DFT results

Mn at the Σ13 (510)[001] symmetric tilt grain boundary in fcc Cu, one solute atom per 0.98 nm² / DFT (r2SCAN) (remark: this method missed its lab check) / segregation energy from a substitutional site in bulk Cu (negative if bound) (most stable site): -0.60 eV